Computed values

We ran r2SCAN+rVV10 on Sc$_{4}$CI$_{5}$ (C2/m, no. 12) and found that its crystal density is 4.98 g/cm3, its ΔE vs. competing phases is -18 meV/atom, its cohesive energy is 4.38 eV/atom and its DOS(E$_{F}$) is 0.48 per eV per atom.
When RbSbTe2 (R-3m) is calculated with r2SCAN+rVV10, the crystal density is 5.21 g/cm3, the ΔE vs. competing phases is -4 meV/atom and the cohesive energy is 2.76 eV/atom.
When PbPd$_{4}$Li$_{3}$ (P4/mmm, no. 123) is calculated with PBEsol, the crystal density is 9.43 g/cm3 and the DOS(E$_{F}$) is 0.28 per eV per atom.
We ran r²SCAN on Au$_{2}$CsF$_{7}$ (P1, no. 1) and found that its crystal density is 5.72 g/cm3 and its cohesive energy is 2.99 eV/atom.
When LaMg3 (Fm-3m) is calculated with r²SCAN, the crystal density is 3.33 g/cm3, the ΔE vs. competing phases is -24 meV/atom, the cohesive energy is 2.42 eV/atom and the DOS(E$_{F}$) is 0.47 per eV per atom.
When TbMn2Si2 (terbium manganese silicide) (I4/mmm) is calculated with r²SCAN, the crystal density is 6.47 g/cm3, the ΔE vs. competing phases is -56 meV/atom and the DOS(E$_{F}$) is 0.62 per eV per atom.
When SnIr$_{3}$Sc$_{3}$P$_{2}$ (P$\bar{6}$, no. 174) is calculated with r²SCAN, the crystal density is 10.09 g/cm3, the ΔE vs. competing phases is 92 meV/atom, the cohesive energy is 5.91 eV/atom and the DOS(E$_{F}$) is 0.48 per eV per atom.
When Mo$_{3}$Rb$_{2}$O$_{10}$ (Pnma, no. 62) is calculated with r²SCAN, the crystal density is 4.32 g/cm3, the ΔE vs. competing phases is 13 meV/atom and the cohesive energy is 5.32 eV/atom.
When Nb$_{4}$ZrBa$_{2}$O$_{9}$ (P4/mmm, no. 123) is calculated with r²SCAN, the crystal density is 6.69 g/cm3, the ΔE vs. competing phases is 2 meV/atom, the cohesive energy is 6.77 eV/atom and the DOS(E$_{F}$) is 0.16 per eV per atom.
When Cd$_{2}$Au$_{4}$Ba (Pnnm, no. 58) is calculated with r²SCAN, the crystal density is 11.99 g/cm3, the ΔE vs. competing phases is 8 meV/atom, the cohesive energy is 3.04 eV/atom and the DOS(E$_{F}$) is 0.34 per eV per atom.
We ran r²SCAN on CuTiCsAs$_{2}$ (I$\bar{4}$m2, no. 119) (spin polarization neglected) and found that its crystal density is 5.10 g/cm3 and its cohesive energy is 3.77 eV/atom.
When AlCuCa$_{2}$Si$_{2}$ (P$\bar{6}$m2, no. 187) is calculated with r²SCAN, the crystal density is 2.90 g/cm3, the ΔE vs. competing phases is 76 meV/atom and the DOS(E$_{F}$) is 0.47 per eV per atom.
When TiNa$_{2}$OBr$_{4}$ (Imm2, no. 44) is calculated with rev-vdW-DF2, the crystal density is 3.39 g/cm3 and the ΔE vs. competing phases is 109 meV/atom.
When CdLiCsS$_{2}$ (P3m1, no. 156) is calculated with r²SCAN, the crystal density is 3.99 g/cm3 and the ΔE vs. competing phases is 61 meV/atom.
When Bi2O2(TeO3) (Aem2) is calculated with r²SCAN, the crystal density is 7.75 g/cm3, the ΔE vs. competing phases is -25 meV/atom and the cohesive energy is 3.90 eV/atom. Experimentally, Bi2O2(TeO3) (Aem2) has a density of 7.78 g/cm³ (smirnite, specific gravity).
When LiSr2ReN4 (P21/m) is calculated with r2SCAN+rVV10, the crystal density is 6.00 g/cm3, the ΔE vs. competing phases is -163 meV/atom and the cohesive energy is 5.15 eV/atom.
We ran r²SCAN on CeBaF$_{6}$ (R$\bar{3}$, no. 148) and found that its crystal density is 5.32 g/cm3, its ΔE vs. competing phases is 60 meV/atom and its cohesive energy is 5.47 eV/atom. Measurements on CeBaF6 (hexagonal) find a density of 5.62 g/cm³ (X-ray density).
When Rb3InAs2 (R-3m) is calculated with r2SCAN+rVV10, the crystal density is 3.46 g/cm3, the ΔE vs. competing phases is 42 meV/atom and the cohesive energy is 2.37 eV/atom.
We ran r2SCAN+rVV10 on Zr$_{3}$Lu$_{7}$Sb$_{7}$ (P4/nmm, no. 129) and found that its crystal density is 8.88 g/cm3, its ΔE vs. competing phases is 5 meV/atom, its cohesive energy is 5.13 eV/atom and its DOS(E$_{F}$) is 0.44 per eV per atom.
When MgS (P3m1, no. 156) is calculated with r²SCAN, the crystal density is 2.15 g/cm3, the ΔE vs. competing phases is 70 meV/atom and the cohesive energy is 3.94 eV/atom. Measurements on MgS (Fm-3m) find a cohesive energy of 3.83 eV per atom (heats of formation). Measurements on MgS (NaCl type, Fm-3m) find a density of 2.66 g/cm³.
When Au$_{2}$BaAs$_{4}$ (I4/mmm, no. 139) (spin polarization neglected) is calculated with r²SCAN, the crystal density is 7.62 g/cm3, the cohesive energy is 3.24 eV/atom and the DOS(E$_{F}$) is 0.316 per eV per atom.
When Ba4CdSn6 (P-6m2) is calculated with r2SCAN+rVV10, the crystal density is 5.73 g/cm3, the ΔE vs. competing phases is 40 meV/atom, the cohesive energy is 3.52 eV/atom and the DOS(E$_{F}$) is 0.39 per eV per atom.
We ran r²SCAN on Hg3Se2Cl2 (I213) and found that its crystal density is 7.12 g/cm3, its ΔE vs. competing phases is -56 meV/atom and its cohesive energy is 1.86 eV/atom. Measurements on Hg3Se2Cl2 (I213) find a density of 7.65 g/cm³ (cubic, X-ray density).
We ran r²SCAN on Sc2Mg2Cd3Zn (P-4m2) and found that its crystal density is 5.59 g/cm3, its ΔE vs. competing phases is 13 meV/atom, its cohesive energy is 2.30 eV/atom and its DOS(E$_{F}$) is 0.33 per eV per atom.
When CrSbO$_{4}$ (Cmmm, no. 65) is calculated with r2SCAN+U, the crystal density is 6.09 g/cm3 and the ΔE vs. competing phases is 10 meV/atom.
We ran vdW-DF3-opt2 on ZrAsTe (Immm, no. 71) and found that its crystal density is 7.17 g/cm3, its ΔE vs. competing phases is -35 meV/atom and its DOS(E$_{F}$) is 0.12 per eV per atom.
When SnIn$_{3}$Au$_{3}$La (Pmm2, no. 25) is calculated with r²SCAN, the crystal density is 10.31 g/cm3, the cohesive energy is 3.60 eV/atom and the DOS(E$_{F}$) is 0.383 per eV per atom.
When Ga$_{2}$KI$_{3}$Br$_{4}$ (P$\bar{1}$, no. 2) is calculated with r2SCAN+rVV10, the crystal density is 4.03 g/cm3, the ΔE vs. competing phases is 16 meV/atom and the cohesive energy is 2.74 eV/atom.
We ran optB86b-vdW on NaNbSe2 (P63/mmc) and found that its crystal density is 5.60 g/cm3.
We ran r²SCAN on Ir$_{2}$S$_{3}$ (R$\bar{3}$c, no. 167) and found that its crystal density is 9.74 g/cm3, its ΔE vs. competing phases is -19 meV/atom and its cohesive energy is 5.13 eV/atom. When Ir2S3 (Pbcn) is measured, the density is 10.2 g/cm³ and the cohesive energy is 5.06 eV per atom.
We ran r2SCAN+rVV10 on CrO$_{3}$ (Ama2, no. 40) and found that its crystal density is 3.02 g/cm3, its ΔE vs. competing phases is 43 meV/atom and its cohesive energy is 4.73 eV/atom. Experimentally, it has a density of 2.81 g/cm³ (orthorhombic) and a cohesive energy of 1733.6 kJ/mol, or 4.4919 eV per atom (standard enthalpy of atomisation at 298 K).
When Ag$_{7}$Mg (P$\bar{6}$m2, no. 187) is calculated with r²SCAN, the crystal density is 9.31 g/cm3, the ΔE vs. competing phases is 10 meV/atom, the cohesive energy is 2.78 eV/atom and the DOS(E$_{F}$) is 0.29 per eV per atom.